With transition-state theory on HSE06-D3(BJ)//r2SCAN+rVV10, we obtain for the reaction OH* + H2 → H* + H2O on model native oxide of Mo: a-MoO3, 4.1 OH nm⁻² (1.46 nm² cell, gas at 10 Pa) (remark: r2SCAN+rVV10 missed its lab check on barriers; a higher saddle may lie on the way; a lower path may exist; one patch of a glass that a learned potential made; other bonds change too) a log₁₀ of the net reaction rate per surface site (s⁻¹) at 150 °C, side reactions ignored of -17.9, a log₁₀ of the net reaction rate per surface site (s⁻¹) at 250 °C, side reactions ignored of -13.2, a log₁₀ of the net reaction rate per surface site (s⁻¹) at 350 °C, side reactions ignored of -10.1 and a log₁₀ of the net reaction rate per surface site (s⁻¹) at 450 °C, side reactions ignored of -7.9. Calculations on the dipolar dissociation (DD) channel e⁻ + LaCl3 → Cl⁻ + [LaCl2]⁺ + e⁻ (gas phase) with PBE0-D3(BJ)//ωB97X-D3(BJ) (remark: not checked against measurements) yield a thermodynamic energy threshold E_thr at 0 K of 7.65 eV. With PBEsol on rescaled r2SCAN geometries, we obtain for an unsupported 1.11-nm-thick nanosheet with (001) faces, made of NiSi (Pnma, #62) (16 atomic layers, both faces Si-terminated and cut 0.59 Å above the next Ni layer, 300 K, current along [100]) (remark: not checked against measurements) a conductance per unit width in the ballistic limit (Fermi energy shifted by -0.2 eV) of 6.76 G₀/nm, a conductance per unit width in the ballistic limit (Fermi energy shifted by -0.1 eV) of 6.25 G₀/nm, a conductance per unit width in the ballistic limit (Fermi energy shifted by +0.1 eV) of 6.53 G₀/nm and a conductance per unit width in the ballistic limit (Fermi energy shifted by +0.2 eV) of 7.56 G₀/nm. Calculations on HfO2:Sc (Pca2₁, 12.5% cation-site substitution, 3.12% of O sites vacant for charge balance) (stress-free, one quasi-random Hf28Sc4O62 cell) with HSE (remark: not checked against measurements) yield a calculated E_g (counting any defect levels) of 5.45 eV. With HSE, we obtain for CaPb (P4/mmm, #123) (r2SCAN structure) (remark: the lattice has imaginary phonons at 295 K in one or more functionals) a ρλ along the a axis at constant λ of 10.9 ×10⁻¹⁶ Ω m², a c-axis ρ₀λ figure of merit in the constant-mean-free-path approximation of 38.6 ×10⁻¹⁶ Ω m² and a resistivity times electron mean free path (same λ for all states, from the directional mean of the conductivity) of 14.4 ×10⁻¹⁶ Ω m². Calculations on gaseous VO⁻ (triplet, anion of: vanadium monoxide) with ωB97X-D3(BJ) yield a ZPE correction of 0.063 eV and a harmonic vibrational frequency of 1020 cm⁻¹. Calculations on anatase-phase TiO2 with 2 Al substituted for Ti and 1 O atom removed in a cell of 8 formula units (lowest arrangement found, (101) film at -2% biaxial strain, space group P-1, the ideal anatase cell's axes) with r2SCAN+rVV10 (remark: not checked against measurements; the anatase cell is partly reconstructed; functionals give different space groups; for one orientation of the dopants) yield a unit-cell dimension a of 3.413 Å, a b-axis lattice constant of 3.550 Å, a lattice parameter c of 10.460 Å, a formula-unit volume of 30.87 Å^3 and a maximum deviation of the cell angles from 90° of 12.7 °. With HSE06-D3(BJ)//r2SCAN+rVV10, we obtain for the reaction SiH3* + H* → SiH2* + H2(g) (elimination from an adsorbed fragment; the group's H leaves with the other site's H) at two neighbouring top atoms (C-SiH3 and C-H) on otherwise H-terminated 4H-SiC(000-1) (0.98 nm² cell) (remark: not checked against measurements) an E_a of 3.75 eV and an activation barrier for the reverse reaction, starting from the adsorbed products of 1.80 eV. With B2GP-PLYP-D3(BJ)//ωB97X-D3(BJ), we obtain for the removal of one fluorine atom from an isolated ZrF4(AsH3) molecule to leave ZrF3(AsH3) (remark: not checked against measurements) a 0 K bond dissociation energy of 6.74 eV. Calculations on the gas-phase reaction AlH2(OSiMe3) → AlH + SiMe3(OH) with CCSD(T)//PBE0-D3(BJ) (remark: not checked against measurements) yield a ΔH_rxn at 298 K of 274.3 kJ/mol. Calculations on the (110) antiphase boundary in BeTe (F-43m, #216) (repeated every 30 Å) with HSE06 on r2SCAN geometries (remark: not checked against measurements) yield a calculated decrease in band gap of 2.191 eV, a valence band maximum relative to that of the perfect crystal of 1.128 eV, a conduction band offset relative to the perfect crystal (positive upward) of -1.064 eV and a calculated bandgap of the fault-free crystal of 2.690 eV. With ωB97X-D3(BJ), we obtain for the transition state of the gas-phase ligand exchange MoHCp(CO)3 + AlH3 → MoH2(CO)3 + AlH2Cp (singlet path, step 1 of 2) an imag. freq. (abs. value) of 250 cm⁻¹, an internuclear distance R(Mo–Al) of the additional bond between the two reactant fragments of 3.04 Å, a Mayer bond order for the additional inter-reactant Mo-Al bond of 0.19 and a Hirshfeld group charge Q of the atoms originating from the first reactant of 0.19 e. With r²SCAN, we obtain for a Zn atom (bonded to 3 O; to 4 O without the defect; 3.23 Å from the defect) at an O vacancy holding one H (charge +1; as H on metal; the missing O was bonded to 2 In and 1 Ga; nearest metals In at 2.0 Å, In at 2.2 Å, Ga at 2.9 Å, Ga at 3.1 Å and Zn at 3.2 Å) in reduced-density amorphous InGaZnO4 (ρ = 5.53 g cm⁻³) (remark: such values missed their lab check; a learned potential made the glass) a ⁶⁷Zn quadrupolar coupling constant C_Q of 49.4 MHz and a quadrupole asymmetry parameter η of 0.81. With LAK ΔSCF on r2SCAN geometries, we obtain for an O atom (neighbours Ga at 1.98 Å (which has 5 O), In at 2.18 Å (6 O), In at 2.24 Å (6 O), In at 2.45 Å (4 O); 3.63 Å from the defect) at an O vacancy holding one H (charge -1; as H on metal; the missing O was bonded to 3 In; nearest metals In at 1.7 Å, In at 1.9 Å, In at 2.4 Å, Ga at 3.4 Å and In at 3.4 Å) in In-Ga-O in the amorphous phase (In:Ga at. ratio 1:1) (remark: not checked against measurements; a learned potential made the glass; metals trap two of the electrons, and in HSE06 such forms are almost never as stable as charge +1; without the cell's charged background, about 0.2 eV higher per unit of positive charge) a ΔBE(O 1s) relative to the O mean in the defect-free film of -0.44 eV. Calculations on baddeleyite-type TiO2 with 6 Zr for Ti in 8 formula units (one quasi-random cell, stress-free) with GGA-PBEsol (remark: not checked against measurements; these methods wrongly put other TiO2 phases below rutile; the baddeleyite-type cell's phonons weren't tested) yield a total energy with respect to the rutile phase of -149.8 meV per formula unit. With r²SCAN, we obtain for an O atom (bonded to 3 In; 3.20 Å from the defect) at an O vacancy holding one H (charge +1; as H on metal; the missing O was bonded to 3 In and 1 Zn; nearest metals In at 2.0 Å, Zn at 2.5 Å, In at 2.6 Å, In at 2.8 Å and In at 3.0 Å) in In-Zn-O in the amorphous phase (In:Zn at. ratio 5:1) (remark: not checked against measurements; a learned potential made the glass; without the cell's charged background, about 0.2 eV higher per unit of positive charge; with the core hole its sign may differ) an O 1s binding energy shift in the initial-state approximation, relative to the O mean in the pristine film of -0.38 eV and a defect-induced initial-state shift in the O 1s binding energy of the same atom of 0.13 eV. Calculations on the Σ3(22-1)/(001)[1-10] asymmetric tilt GB in diamond cubic C with GGA-PBEsol (remark: not checked against measurements; a lower structure may exist) yield a GBE (grain boundary energy) of 3.466 J/m^2. With rev-vdW-DF2, we obtain for SiI3N(C(CH3)(NCH3))(CH3) on Si-terminated CoSi2(111) (remark: a lower, chelated state may have been missed) a minimum adsorbate–surface N–Si distance of 1.95 Å, a length of the longest C-N bond within the adsorbed species of 1.48 Å, a C–C bond distance in the adsorbate of 1.48 Å, a nitrogen–silicon bond length in the adsorbate of 1.76 Å and a length of the longest Si-I bond within the adsorbed species of 2.48 Å. With RPBE//rev-vdW-DF2, we obtain for the reaction Co(cyclo[CCHCHCHCH])(Cp)* → Co(Cp)* + cyclo[CCHCHCHCH]* on Co(0001) (remark: the saddle has no imaginary mode on a rigid slab) a transition-state energy relative to the adsorbed reactant of 0.68 eV. With RPBE//rev-vdW-DF2, we obtain for cyclo[CH2CH2CH2CH2CH2CH2] adsorbed on Ir(211) (remark: the same calculation in rev-vdW-DF2 missed its lab check) an adsorption energy E_ads (negative = bound) of 0.16 eV and a formation energy with CH4(g) and H2(g) as reference states of 4.88 eV. With HISS, we obtain for missing O atom near the interface of amorphous Al2O3 with amorphous InGa3Zn2O8 (2.4 Å into the amorphous InGa3Zn2O8 from interface 1, at a site bonded to 2 Ga + 2 Zn) (remark: one site in one model; a metastable level in HSE06; the glass itself may hold the carrier; includes a wider rearrangement of the stack; not converged with the cell's size; a lower structure may be missing; the same calculation in HSE06 missed its lab check) a thermodynamic charge-state transition energy (+2/+1) measured from the valence band top of amorphous InGa3Zn2O8 of 3.36 eV. Calculations on gaseous Ge(SH)2⁺ (doublet, cation of: bis(sulfanyl)germanium) with ωB97X-D3(BJ) yield a germanium–sulfur distance (centre to ligand) of 2.138 Å and a S-Ge-S bond angle of 116 °. Calculations on a pair of neutral H and Lu atoms in vacuum (lowest electronic state found, spin-unrestricted) with scalar-relativistic CCSD(T) (remark: unlike r2SCAN's) yield an excess of α over β electrons at an interatomic distance of 0.45 Å of 0.00 and an excess of α over β electrons at an interatomic distance of 0.5 Å of 0.00. Calculations on substitutional Ce on the Si site (Ce_Si) in alpha-N4Si3 (on the 6c site with 4 N neighbours at a mean 1.74 Å) with r2SCAN with HSE06 band edges (remark: a further charge may be stable; not checked against measurements) yield a highest stable charge state of 1 e and a lowest value of q among the stable charge states of -2 e.